At the HSE06 on r2SCAN geometries level, an extra Li atom in amorphous SiBCN with 8% H (Fermi level at mid-gap) (remark: not checked against measurements; the glass is a bond-switching model; the guest binds to a flaw of the glass in some cells) shows a stable charge state q of 1 e.
At the HSE06 on r2SCAN geometries level, interstitial H at the Ga core of the 90° Shockley partial in GaAs (F-43m) (Burgers vector 1/6⟨112⟩, line along ⟨110⟩, glide plane (111), core structure: glide set, with the double-period reconstruction, one defect per 16.0 Å of line) (remark: not checked against measurements) shows a stable q (core site, EF − EV = Eg/2) of 1 e, an equilibrium charge state q in the bulk for EF = E_VBM + Eg/2 of 1 e and a bulk defect level (+1/-1) above Ev of 0.91 eV.
According to r2SCAN+rVV10 on r2SCAN geometries, Cu_i in amorphous GeO2 (Fermi level in the centre of the gap) (remark: not checked against measurements; a learned potential made the glass) has a stable charge state q of 1 e.
According to r2SCAN meta-GGA, Cu_i in amorphous La2Si2O7 (Fermi level in the centre of the gap) (remark: not checked against measurements; a learned potential made the glass) has a stable charge state q of 1 e.
At the PBEsol on r2SCAN geometries level, normal-density amorphous SiO2 prepared by bond switching with a single In interstitial (Fermi level in the centre of the gap) (remark: not checked against measurements; the glass is a bond-switching model) shows a stable charge state q of 1 e.
At the HSE06 on r2SCAN geometries level, the Al vacancy at the threading screw (c-type) dislocation in aluminium nitride (AlN) (P63mc, no. 186) ([0001] Burgers vector, [0001] line, energetically preferred core among those found, defect–defect distance along the line 10.0 Å) (remark: not checked against measurements) shows a stable q (core site, EF − EV = Eg/2) of 1 e, an equilibrium charge state q in the bulk for EF = E_VBM + Eg/2 of -2 e, a charge transition level ε(+1/-1) at the dislocation core, relative to the bulk VBM of 2.98 eV, a bulk defect level (+1/0) above Ev of 1.02 eV, a bulk defect level (0/-1) above Ev of 2.05 eV and a bulk defect level (-1/-2) above Ev of 2.35 eV.
At the r2SCAN+rVV10 on r2SCAN geometries level, Cu interstitial in hydrogenated amorphous silicon carbonitride (a-SiCN:H, 39 at.% H) (Fermi level in the centre of the gap) (remark: not checked against measurements; the glass is a bond-switching model; no lower charge was tried) shows a stable charge state q of -1 e.
At the r2SCAN+rVV10 on r2SCAN geometries level, an extra Rh atom in organosilicate glass (SiCOH) with one methyl group to each Si (Fermi level at mid-gap) (remark: not checked against measurements; the glass is a bond-switching model) shows a stable charge state q of 0.00 e.
At the HSE06 on r2SCAN geometries level, Sb_i in amorphous Si3N4 (Fermi level in the centre of the gap) (remark: not checked against measurements; a learned potential made the glass; the guest binds to a flaw of the glass in some cells) shows a stable charge state q of 1 e.
At the PBEsol on r2SCAN geometries level, lanthanum interstitial in amorphous SiBCN with 8% hydrogen (Fermi level in the centre of the gap) (remark: not checked against measurements; the glass is a bond-switching model; the guest binds to a flaw of the glass in some cells; this method may prefer other sites) shows a stable charge state q of 1 e.
According to r2SCAN+rVV10 on r2SCAN geometries, one additional Ga atom in an amorphous borosilicate network with four B atoms per 15 Si atoms (Fermi level in the centre of the gap) (remark: not checked against measurements; the glass is a bond-switching model) has a stable charge state q of 1 e.
At the r2SCAN meta-GGA level, Mg_i in amorphous Ta2O5 (Fermi level in the centre of the gap) (remark: not checked against measurements; a learned potential made the glass) shows a stable charge state q of 2 e.